DFT results

α-cristobalite SiO2(101) with 4.9 single silanols per nm², reaction O-H* + SiH(NMe2)3 → O-SiH(NMe2)2* + HNMe2 (first ligand exchange), 1.63 nm² cell by r2SCAN+rVV10 => transition-state interatomic distance of the H–N bond made in the reaction 1.03 angstrom, transition-state interatomic distance of the Si–O bond made in the reaction 2.33 angstrom, TS bond length of the O–H bond that is cleaved 2.01 angstrom, TS bond length of the Si–N bond that is cleaved 1.90 angstrom, lower bound on the imaginary vibrational wavenumber of the transition state 96 cm-1
β-Si3N4(0001) bearing 6.0 NH2 groups and 6.0 NH groups per nm², reaction N-H* + SiH3(NiPr2) → N-SiH3* + HNiPr2 (first ligand exchange), A = 1.50 nm² per surface cell by r2SCAN+rVV10 => transition-state interatomic distance of the H–N bond made in the reaction 1.23 angstrom, transition-state interatomic distance of the Si–N bond made in the reaction 2.08 angstrom, TS bond length of the N–H bond that is cleaved 1.37 angstrom, TS bond length of the Si–N bond that is cleaved 1.90 angstrom, lower bound on the imaginary vibrational wavenumber of the transition state 1139 cm-1